## gaseous InMe3(C2H4), name: (ethylene)trimethylindium
binary-encounter-Bethe (BEB) theory on G0W0 levels//ωB97X-D3(BJ) results
remark: not checked against measurements
electron energy at the peak of the ionization cross section: 72 eV

## gaseous SiH3(hmds), name: (bis(trimethylsilyl)amino)silane
binary-encounter-Bethe (BEB) theory on G0W0 levels//ωB97X-D3(BJ) results
remark: not checked against measurements
electron energy at the peak of the ionization cross section: 68 eV

## gaseous Mg(tBu)2, name: bis(tert-butyl)magnesium
binary-encounter-Bethe (BEB) theory on Hartree-Fock orbitals with an ωB97M-V threshold results
remark: not checked against measurements
electron energy at the peak of the ionization cross section: 70 eV

## gaseous SnCl3(acac), name: (acetylacetonato)trichlorotin
binary-encounter-Bethe (BEB) theory on G0W0 levels//ωB97X-D3(BJ) results
remark: not checked against measurements
electron energy at the peak of the ionization cross section: 74 eV

## gaseous HN3, name: hydrazoic acid
binary-encounter-Bethe (BEB) theory on G0W0 levels//ωB97X-D3(BJ) results
remark: not checked against measurements
electron energy at the peak of the ionization cross section: 88 eV

## gaseous H2, name: hydrogen
binary-encounter-Bethe (BEB) theory on G0W0 levels//ωB97X-D3(BJ) results
remark: not checked against measurements
electron energy at the peak of the ionization cross section: 70 eV

## gaseous InCl(NH3), name: amminechloroindium
binary-encounter-Bethe (BEB) theory on G0W0 levels//ωB97X-D3(BJ) results
remark: not checked against measurements
electron energy at the peak of the ionization cross section: 68 eV

## gaseous ZnCl2(thf), name: dichloro(tetrahydrofuran)zinc
binary-encounter-Bethe (BEB) theory on G0W0 levels//ωB97X-D3(BJ) results
remark: not checked against measurements
electron energy at the peak of the ionization cross section: 80 eV